DFT results

Formula	Symmetry	Case	Method	Substitution energy [eV]
rhombohedral Sr3Sc4O9	R3	Cd-on-Sc substitution (site 2 of 4), 1 in 8	r2SCAN	8.12
Mn2Pd4SnSb	R-3m	Bi substituting for Sb, 1 in 4	r2SCAN	0.63